First-principles data

Formula & Space group & System & Method & Result \\
\hline
zinc-blende SnGe & - & ε$_{biax}$ = +3% in the (001) plane & GGA-PBEsol & DOS within ~0.2 eV of E$_F$ 0.075 states/eV per atom; E$_{strain}$ 12.30 meV/atom; direction-averaged in-plane stress σ$_{ip}$ (positive for tension) 2.179 GPa \\
WRu$_2$Zn & No. 225 & P = 2.5 GPa & vdW-DF3-opt1 & DOS within ~0.2 eV of E$_F$ 0.157 states/eV per atom; mean Fermi velocity ⟨v$_F$⟩ 5.173 10⁵ m/s \\